First-principles data

compound & case & theory & shortest Si(adsorbate)-Pd(surface) bond length [Å] & shortest N(adsorbate)-Pd(surface) bond length [Å] & shortest H(adsorbate)-Pd(surface) bond length [Å] \\
\hline
SiH2(NHtBu)2 adsorbed on bare Pd(111) & coverage 0.61 per nm², reacted: split into SiC8H20N2 (on Pd) and 2 × H (on Pd), 2 Si-H bonds opened & r2SCAN+rVV10 & 2.27 & 2.25 & 1.76 \\